| formula | case | method | remark | result |
|---|---|---|---|---|
| 3-atom bismuth cluster on oxygen-covered Mo(110) (1/2 monolayer, three-fold hollows, 2×1) | lowest flat-lying form | r2SCAN+rVV10 | - | minimum Bi–Bi distance within the cluster 3.01 angstrom; d_min(Mo_surf) 2.79 angstrom; Q_Bader of the cluster 0.16 e; total Hirshfeld spin moment of the cluster 0.0 μB; metal–support adhesion energy of the whole cluster, with the free cluster held in its adsorbed shape (positive if bound) 6.20 eV |
| supported cluster of 5 bismuth atoms on bare β-Mo2N(001) | lowest heaped or upright form | DFT-PBEsol | - | minimum Bi–Bi distance within the cluster 2.99 angstrom; d_min(N_surf) 2.61 angstrom; Q_Bader of the cluster -0.17 e; total Hirshfeld spin moment of the cluster 0.0 μB; metal–support adhesion energy of the whole cluster, with the free cluster held in its adsorbed shape (positive if bound) 8.20 eV |
| Bi6/Ag(111) | lowest heaped or upright form | r2SCAN+rVV10 | - | minimum Bi–Bi distance within the cluster 2.94 angstrom; d_min(Ag_surf) 2.97 angstrom; Q_Bader of the cluster 0.35 e; total Hirshfeld spin moment of the cluster 0.0 μB; metal–support adhesion energy of the whole cluster, with the free cluster held in its adsorbed shape (positive if bound) 4.13 eV |
| cluster of 4 bismuth atoms on hydroxylated monoclinic HfO2(-111) with terminal and bridging OH densities of 2.3 and 2.3 per nm² | lowest heaped or upright form | r2SCAN+rVV10 | - | minimum Bi–Bi distance within the cluster 2.95 angstrom; d_min(O_surf) 2.98 angstrom; Q_Bader of the cluster 0.12 e; total Hirshfeld spin moment of the cluster 0.0 μB; metal–support adhesion energy of the whole cluster, with the free cluster held in its adsorbed shape (positive if bound) 1.00 eV |
| a 6-atom Bi cluster on hydroxylated α-Al2O3(0001), with 15.3 bridging OH per nm² | lowest flat-lying form | r2SCAN+rVV10 | the flat form isn't level | minimum Bi–Bi distance within the cluster 2.84 angstrom; d_min(O_surf) 2.92 angstrom; Q_Bader of the cluster 0.12 e; total Hirshfeld spin moment of the cluster 0.0 μB; metal–support adhesion energy of the whole cluster, with the free cluster held in its adsorbed shape (positive if bound) 1.33 eV |